Calculated properties

Calculations on orthorhombic Na2Pb25Se27 (Immm) (near configuration) with DFT-r2SCAN yield a shortest distance between the two Na atoms of 4.276 Å.